Computed values

Q: What does HSE06 give for the C–Ge complex (CO–GeSi) in α-quartz SiO2 (charge 0, spin 1, about C1 symmetry, nucleus: Ge with 3 O at 1.73 to 1.74 Å and 1 C at 1.85 Å, part of the defect, 1.85 Å from the atom with the most spin)?
A: The quadrupole coupling eQVzz/h of ⁷³Ge is 38.6 MHz, the field-gradient asymmetry η is 0.23, the net spin on the atom (in its Voronoi cell) is 0.037 electrons, the net s spin on the atom (in its PAW sphere) is -0.008 electrons, the net p spin on the atom (in its PAW sphere) is -0.005 electrons and the net d spin on the atom (in its PAW sphere) is 0.022 electrons.